Simulation summary

r²SCAN predicts that InPd4Sc2Y (10-10) (R-3m) (5.4 Å thick film) has a vacuum work function of 3.47 eV.